r²SCAN with HSE06 band edges + a hydrogenic model with r²SCAN's band mass predicts that Sb incorporated on the Si sublattice in β-MoSi₂ [P6₂22] (in the growth that favours it most, with chemical potentials relative to the elements of 0 eV for Sb and -0.49 eV for Si) (remark: an unsure finite-size correction; not checked against measurements) has a formation energy in the 0 charge state with the Fermi level at the valence band maximum of 2.75 eV.

r²SCAN + transition-state theory gives oxygen vacancy in amorphous In–Ga–Zn–O (In:Ga:Zn = 3:1:1) (168-atom sample no. 3) (remark: a learned potential made the glass; not checked against measurements) a log₁₀(D / cm² s⁻¹) at 100 °C for E_F = E_CBM, including trapping at q = 0 of -19.0, a log₁₀(D / cm² s⁻¹) at 200 °C for E_F = E_CBM, including trapping at q = 0 of -15.5, a log₁₀(D / cm² s⁻¹) at 300 °C for E_F = E_CBM, including trapping at q = 0 of -13.3 and a log₁₀(D / cm² s⁻¹) at 400 °C for E_F = E_CBM, including trapping at q = 0 of -11.7.

CCSD(T)//ωB97X-D3(BJ) gives the gas-phase dissociative electron attachment e⁻ + BH2(vinyl) → BH(vinyl)⁻ (rearranged) + H (remark: not checked against measurements) a thermodynamic threshold (T = 0 K) of 2.13 eV.

HSE06 on r²SCAN geometries gives a Zn atom (bonded to 4 O; to 5 O without the defect; 2.10 Å from the defect) at an O vacancy (charge 0; the missing O was bonded to 1 In and 3 Zn; nearest metals In at 1.5 Å, Zn at 2.0 Å, Zn at 2.1 Å, Zn at 2.2 Å and Ga at 3.9 Å) in InGaZnO₄ (amorphous) (remark: such values missed their lab check; a learned potential made the glass) a ⁶⁷Zn NMR quadrupolar coupling parameter C_Q of -16.0 MHz.

DD-r²SCAN gives S incorporated on the C sublattice in 4H-SiC (in its lowest form at each charge) (remark: not checked against measurements) a (2+/+) thermodynamic transition level above the valence band edge of 2.62 eV, a ∂(ε(+2/+1) − E_VBM)/∂P of 4 meV/GPa and a pressure coefficient of the depth of the (+2/+1) charge transition level below the conduction band edge of -1 meV/GPa.

HSE06 on r²SCAN geometries gives 4H-SiC (P63mc) with N on 1.56% of the C sites (7.6×10²⁰ cm⁻³) (periodic array of neutral dopants, site beside 4 Si (quasi-cubic), at the undoped r2SCAN lattice, site symmetry 3m, no spin-orbit coupling) (remark: not checked against measurements; another form is close in energy, and other methods may prefer it) a zone-folding-corrected Fermi velocity ratio v_F(doped)/v_F(undoped band) of 1.01, an unfolded spectral weight at the Fermi wave vector k_F of 96 %, a proportion of the band's wavefunction weight on N sites at E = E_F of 3.6 % and a wavefunction weight of the undoped band on the replaced atom at k_F of 0.7 %.

PBEsol on HSE06 geometries gives a vacancy of O next to a vacancy of Si in HfSiO4 [I41/amd] (charge -1, spin 1/2, about C1 symmetry) (remark: this charge is never the stable one) a total hafnium spin population of 0.00 electrons, a total oxygen spin population of 0.99 electrons and a total silicon spin population of 0.01 electrons.

HSE06 on r²SCAN+rVV10 geometries gives layered hexagonal (held flat) AlN with Cr on 4.17% of the cation sites (stress-free, one quasi-random Al46Cr2N48 cell) (remark: not checked against measurements) an E_VBM − E_VBM(wurtzite), aligned at the anions of -0.35 eV and a CBM relative to wurtzite CBM (aligned at the anions) of -0.09 eV.

PBE0-D3(BJ) gives gaseous Ru(tfac)3 (tfac: trifluoroacetylacetonato) a dipole moment of 3.70 D, a HOMO energy, E_HOMO of -6.48 eV, a computed H-L gap of 3.18 eV, a ZPE correction to the electronic energy of 715.9 kJ mol⁻¹, a S°_298 of 827 J/(mol K) and a harmonic ν̃ of the most intense IR band of 1335 1/cm.

r²SCAN+rVV10 gives a surface Si atom (bonded to H and 2 Si, and to C of the adsorbate; 1.4 Å below the adsorbate-free surface's top heavy atom) beside reacted EtCOOH (inserted into a surface Si-Si bond) on Si(100)-(2×1), with one OH and one H on each dimer, and every OH on the same side of the row (coverage 0.85 per nm²) (remark: other products may be lower) a bonded Si–H distance of 1.50 Å, a shortest Si–Si bond of 2.35 Å, a largest bonded Si–Si distance of 2.37 Å and a length of the Si-C bond to the adsorbed species of 1.98 Å.

r²SCAN-D4//ωB97X-D3(BJ) gives the gas-phase oxidative addition RhCp(CO) + CH3CH2I → Rh(C2H5)CpI(CO) (remark: the same calculation in ωB97M-V missed its lab check on transition metals' reaction enthalpies) a H(products) − H(reactants) at 298 K of -210.7 kJ mol⁻¹.

PBE0-D3(BJ) gives gaseous NiCl2(SMe2) a coordination bond length Ni-Cl, central atom to ligand of 2.123 Å, a coordination bond length Ni-S, central atom to ligand of 2.313 Å, an intrinsic atomic orbital charge on the central Ni of 1.08 e and an atoms-in-molecules (AIM) charge of the central Ni atom of 1.01 e.

r²SCAN + Boltzmann transport with a constant mean free path predicts that LaAl [Cmcm] (r2SCAN structure, axes c < b < a) (remark: not checked against measurements) has a transverse Lorentz-force magnetoresistance Δρ/ρ (mean over three axes, B × MFP = 100 T nm) of 5.5 %, a transverse Lorentz-force magnetoresistance Δρ/ρ (mean over three axes, B × MFP = 1000 T nm) of 120 %, a longitudinal orbital magnetoresistance Δρ/ρ at Bℓ = 100 T nm, averaged over three axes of 1.9 % and a longitudinal orbital magnetoresistance Δρ/ρ at Bℓ = 1000 T nm, averaged over three axes of 23 %.

transition-state theory on optB88-vdW//r²SCAN+rVV10 gives the reaction O-H* + MoCl5 → O-MoCl4* + HCl at a full inhibitor layer of ethanol (bound by EtOH + OH* → C2H5O* + H2O; 3.4 per nm²), less one molecule per cell, on amorphous MoO3 with 4.1 OH per nm² (a model of molybdenum's native oxide) (1.46 nm² cell, gas at 10 Pa) (remark: not checked against measurements; a structure isn't fully relaxed; from a constrained structure, not a true saddle; its electronic state is in doubt; one patch of a glass that a learned potential made; the separated products may be too high; the top may be a constrained point on the way into the layer; with estimated vibrations) a common logarithm of the net per-site reaction rate in s⁻¹ at 250 °C, competition from other reactions ignored of 4.1, a common logarithm of the net per-site reaction rate in s⁻¹ at 400 °C, competition from other reactions ignored of 4.1 and a common logarithm of the net per-site reaction rate in s⁻¹ at 550 °C, competition from other reactions ignored of 4.0.

ωB97X-D3(BJ) gives gaseous Ru(OAc)3⁻ (singlet, anion of: tris(acetato)ruthenium) a q_Hirshfeld(Ru) of 0.37 e and a Hirshfeld charge on each acetato ligand of -0.46 e.

r²SCAN+rVV10 gives Hf(OtBu)4 adsorbed on W(110), with half a layer of O in threefold hollows (2×1) (coverage 0.59 per nm², reacted: split into HfC12H27O3 (on O) and C4H9O (on W), 1 Hf-O bond opened) (remark: not checked against measurements; other products may be lower) an E_ads for reactive adsorption from the gas phase (negative if exothermic) of -1.99 eV.